Calculated properties

Within DFT-PBEsol, the (110) KNaSe surface in F-43m (12.9 Å thick layer) is found to have an ionization potential of 3.99 eV. The (111) surface of antifluorite Li2Se in Fm-3m (10.3 Å film) was studied in PBE0@PBE, where its ionization potential equals 5.59 eV. Within DFT (LDA), Sn in P63/mmc is found to have a density of states within about 0.4 eV of the Fermi level of 0.065 states/eV per atom. the (11-20) Na3Ag2Cl5 surface in R-3m (6.1 Å thick layer) was studied in PET-MAD-S 1.6 (machine-learned potential), where its surface energy equals 0.37 J/m2.